Crystal & Symmetry & System & Theory & Remark & Result & lab value \\
\hline
Mg$_4$Zn$_3$ intermetallic & P6$_3$/m & (0001) facet, slab thickness = 4.6 Å & HSE06 hybrid DFT & doubtful: it includes the strain energy of another functional's geometry & surface energy 0.66 J/m2 & - \\
ScPtGa intermetallic & P-62m & - & DFT (PBEsol) & - & density of states within about 0.4 eV of the Fermi level 0.563 states/eV per atom; shear modulus (Hill average) 50.80 GPa; Young's modulus (Hill average) 135.7 GPa; elastic constant C11 228.9 GPa; elastic constant C12 106.1 GPa; elastic constant C13 116.7 GPa & - \\
CoCuC8N12 & Cmmm & - & PBEsol+SOC & not the ground state; doubtful & largest spin moment on one atom 0.976 μB & - \\
strontium aluminum oxide Sr$_2$AlO$_4$ & I4/mmm & - & DFT (PBEsol) & - & density of states within about 0.2 eV of the Fermi level 1.050 states/eV per atom & - \\
Sc$_3$PtGa$_2$Al$_3$ intermetallic & P-62m & (10-10) facet, slab thickness = 11.5 Å & v2-sregTM & - & work function 3.76 eV & - \\
copper gold telluride CuAu$_2$Te$_4$ & C2/m & - & r2SCAN meta-GGA & doubtful: it includes the strain energy of another functional's geometry & formation energy 0.02 eV/atom & - \\
Ga$_2$GeO$_5$ & Pnnm & iron atom occupying a germanium lattice site, 1 of 4 replaced & DFT (PBEsol) & doubtful & calculated widest gap near the Fermi level 0.577 eV & - \\
ordered Ga$_{0.2}$Al$_{0.8}$N(110) slab & I4/m & slab thickness = 9.1 Å & r²SCAN+D4 & - & ionization potential 5.04 eV & - \\
Ni$_3$PdGeSi & P3m1 & - & DFT (PBEsol) & - & formation energy -0.46 eV/atom & - \\
ordered TiW$_{0.5}$Mo$_{0.5}$C$_2$ & C2/m & - & r2SCAN meta-GGA & - & volume 10.2 Å³/atom & - \\
La3Y5S8 & R-3m & P substituting for S (next to 2 La and 4 Y), 1 in 16 & HSE06 hybrid DFT & - & density of states within about 0.4 eV of the Fermi level 0.391 states/eV per atom & - \\
Sc$_4$IrPd$_3$ intermetallic & P4/mmm & neutral scandium vacancy (next to 8 Pd and 6 Sc), 32-atom supercell & r2SCAN meta-GGA & - & mean outward shift of the defect site's first shell of neighbours -0.014 Å; largest shift of a host atom 0.093 Å & - \\
Ga2AlNP2 & P3m1 & - & SCAN & doubtful: it includes the strain energy of another functional's geometry & formation energy -0.40 eV/atom & - \\
manganese antimonide Mn$_3$Sb$_2$ & R-3m & (10-11) facet, slab thickness = 4.5 Å & DFT (PBEsol) & doubtful & density of states within about 0.2 eV of the Fermi level 0.774 states/eV per atom; spin polarisation near the Fermi level -23.62 %; largest spin moment on one atom 3.062 μB & - \\
Fe$_6$Co$_5$Ni intermetallic & P-3m1 & (10-10) facet, slab thickness = 10.3 Å & SOGGA & - & density of states within about 0.2 eV of the Fermi level 0.889 states/eV per atom; spin polarisation near the Fermi level -60.58 %; largest spin moment on one atom 2.919 μB & - \\
barium silver silicide Ba$_2$AgSi & - & slab cut parallel to the (11-20) plane, film thickness ~9 Å, plane indexed on the ordered lattice & WC & - & density of states within about 0.2 eV of the Fermi level 0.783 states/eV per atom & - \\
manganese gallium oxide MnGa$_2$O$_4$ & C2/m & (110) facet, slab thickness = 14.3 Å & r2SCAN meta-GGA & not the ground state & magnetic moment 0.71 μB/atom & - \\
Nb6MoRu & I4/mmm & Ir substituting for Ru, 1 in 4 & r2SCAN meta-GGA & - & substitution energy -0.62 eV & - \\
Hg2ZnSe3 & P3m1 & (11-20) surface, 8.4 Å film & r2SCAN meta-GGA & - & ionization potential 5.71 eV & - \\
Mg$_3$S$_2$Se(100) slab & Immm & slab thickness = 3.7 Å & HSE06 hybrid DFT & - & surface energy 0.62 J/m2 & - \\
Y$_4$IrIn intermetallic & F-43m & ruthenium atom occupying an iridium lattice site, 1 of 4 replaced & r²SCAN+rVV10 & - & density of states within about 0.4 eV of the Fermi level 0.754 states/eV per atom & - \\
Sr$_2$NiCu intermetallic & P6$_3$/mmc & (10-10) facet, slab thickness = 3.6 Å & PET-OMat-S (machine-learned potential) & - & surface energy 0.77 J/m2 & - \\
Co7PdMn4Ga4 & Fd-3m & far pair & r²SCAN-L & - & density of states within about 0.4 eV of the Fermi level 0.556 states/eV per atom; spin polarisation near the Fermi level 44.31 %; net spin moment of the cell 34.78 μB; largest spin moment on one atom 3.074 μB & - \\
eta-Sn$_4$Au & Ccce & - & DFT-LDA & doubtful: it includes the strain energy of another functional's geometry & formation energy -0.08 eV/atom & Sn4Au (phase not stated): formation enthalpy -9.25 kcal/mol (298.15 K) \\